Calculated properties

- Pb2SnSe3 (P-3m1), on the lattice of Pb2SnS3: DFT (PBE) (remark: doubtful) stiffness matrix element C44 61.17 GPa, Poisson's ratio (Voigt–Reuss–Hill average) 0.298, longitudinal wave speed c_L in a polycrystal 3.809 km s⁻¹, v_t (polycrystal) 2.044 km s⁻¹, Debye temperature derived from elastic moduli 228.2 K
- h-BN, -2.4% uniaxial strain along [11-20]: DFT (LDA) total energy per atom referenced to zero strain 14.80 meV atom⁻¹, uniaxial normal stress (compression negative) -22.29 GPa